Simulation summary

With WC, we obtain for MgGeTi2O6 (space group R3) (remark: doubtful: it includes the strain energy of another functional's geometry) a MgTiO<sub>3</sub>–GeTiO<sub>3</sub> mixing energy (R-3 endmembers as reference) of 66.36 meV per atom.